DFT results

[DFT (r2SCAN)] Fe2GeO5 (P2/m), (110) surface (remark: may be polar): surface energy = 1.1 J/m²